First-principles data

* rhombohedral ordered InP0.375As0.625 in R3m, neutral indium monovacancy (V_{In}) (site 5 of 8), 48-atom host supercell, chemical potentials taken from the elemental phases: DFT-r2SCAN ΔE_f 4.03 eV
* Ir8Ru, (110) slab, roughly 12 Å in thickness, corresponding to a {100} face of the cubic parent: HISS WF 5.83 eV
* SrCu2In5 in C2/m, (010) surface, 7.8 Å film: DFT (LDA) WF 4.19 eV
* MgCdZnTe3 in Imm2, (010) surface, 11.2 Å film: HISS electron affinity (EA) 3.30 eV